DFT results

* monoclinic ZrO2 (P21/c), La on Zr's site next to interstitial H, charge +1, spin 1/2, about C1 symmetry, nucleus: Zr with 7 O at 2.01 to 2.37 Å, 2.13 Å from the atom with the most spin: PBEsol on HSE06 geometries (remark: a lower, rearranged state exists) quadrupole coupling eQVzz/h of ⁹¹Zr -44.8 MHz, net spin on the atom (in its Voronoi cell) -0.010 electrons